DFT results

Compound	Symmetry	Case	Functional	Remark	Highest optical phonon frequency at Γ [cm⁻¹]
B3AlP3As	Pmm2	-	GFN1-xTB (tight binding)	without LO-TO splitting	710
Cs2SnBrCl3I2	Fmm2	+3% biaxial strain in the (100) plane, other dimensions held	PBEsol	without LO-TO splitting	270
Mg2Zn2S3Se	Pm	+0.8% uniaxial strain along [010]	r2SCAN	without LO-TO splitting	355
HgAs₄Sb₄S	R3m	-	PBEsol	without LO-TO splitting	227